Calculated properties

Cu4SiP10 (space group R3m, rhombohedral) was studied in r²SCAN, where its (ρλ)_max (worst transport axis) equals 177 ×10⁻¹⁶ Ω m². RhY2Si3 (space group Fmmm, orthorhombic) was studied in r²SCAN, where its imaginary part of the dielectric constant due to interband transitions at 0.5 eV equals 45, its imaginary part of the dielectric constant due to interband transitions at 0.75 eV equals 28, its imaginary part of the dielectric constant due to interband transitions at 1 eV equals 21, its imaginary part of the dielectric constant due to interband transitions at 1.25 eV equals 18, its imaginary part of the dielectric constant due to interband transitions at 1.5 eV equals 20 and its imaginary part of the dielectric constant due to interband transitions at 2 eV equals 17. Within r2SCAN+rVV10, C14H19BrO4 (space group P2_1, monoclinic) is found to have a cell volume per atom of 8.5 Å3/atom. Within r²SCAN, InRhSc2 (space group P4/mmm, tetragonal) is found to have an electric field gradient Vzz at Sc of 0.22 ×10²¹ V/m², an EFG asymmetry (Sc) of 0.00, a magnitude of CQ(Sc) of 1.20 MHz, a highest NQR transition frequency for Sc of 0.256 MHz, an electric field gradient Vzz at Rh of 2.62 ×10²¹ V/m² and an EFG asymmetry (Rh) of 0.00. W3CsCl9 (space group P-3, trigonal) was studied in r2SCAN+U+rVV10, where its mean Bader charge on cesium atoms equals 0.89 e, its mean Bader charge on tungsten atoms equals 1.47 e and its mean Bader charge on chlorine atoms equals -0.59 e. Within r²SCAN, AuCa2SrN (space group P4/mmm, tetragonal) is found to have an elastic shear modulus of 29.5 GPa, a modulus of elasticity in tension of 74.7 GPa, a ν of 0.27, a density of 5.25 g/cm³, a bulk modulus of 53.6 GPa and a universal anisotropy index A^U of 0.41. AuRbSe2 (space group Cmcm, orthorhombic) was studied in r2SCAN+rVV10, where its electron effective mass me* along the c direction equals 0.26 mₑ, its effective electron mass in the b direction equals 0.85 mₑ and its electron effective mass along the a axis equals 1.8 mₑ. Within r²SCAN, LuRa2PoO6 (space group Fm-3m, cubic) is found to have a wavelength of the dip in reflectivity of 490 nm and a dip reflectivity R_dip of 5 %. Bi-2223 (Cu3Bi2Ca2Sr2O10) was studied in r²SCAN, where its cell volume per atom equals 13.9 Å3/atom. Mg2Zr2GaAl (space group P-6m2) was studied in r²SCAN, where its imaginary part of the dielectric constant due to interband transitions at 3 eV equals 15 and its imaginary part of the dielectric constant due to interband transitions at 5 eV equals 12. Ca4ZnGa3 (space group Pmm2) was studied in r²SCAN (remark: metallic, and in good metals electrons carry most of the heat), where its electronic heat conductivity λe at 300 K by the Wiedemann–Franz–Lorenz law equals 14 W/(m·K), its B/G ratio equals 1.58, its vl equals 4.36 km/s, its transverse elastic wave velocity vt equals 2.56 km/s, its average elastic wave velocity vm equals 2.84 km/s, its TD equals 286 K and its lower limit of lattice thermal conductivity equals 0.60 W/(m·K). Within r2SCAN+U shifted to the HSE06 gap, TaCoLaBaO6 (space group Cm, monoclinic) is found to have an index of refraction for b-polarized light (589 nm) of 2.16, a real part of the refractive index at 589 nm with the electric field 58° off the a axis of 2.16 and a RI at 589 nm (22° from the c axis) of 2.18. Within r²SCAN, Ag5Pt2 (space group C2/m, monoclinic) is found to have a Bader volume averaged over Pt sites of 18.7 Å3 and a Bader volume averaged over Ag sites of 15.7 Å3. SnScBa2Se5 (space group Cmc2_1, orthorhombic) was studied in r2SCAN+rVV10, where its nearest-neighbour Sc–Se distance equals 2.62 Å, its nearest-neighbour Sn–Se distance equals 2.63 Å and its nearest-neighbour Ba–Se distance equals 3.18 Å. Within r²SCAN, Pd2YSi2 (space group I4/mmm, tetragonal) is found to have a L* of 77, a CIE a* of 3, a b* value of 12 and a metric chroma C*ab of 12. MoCa2O4F (space group C2/m, monoclinic) was studied in r2SCAN+U, where its B0 equals 106 GPa.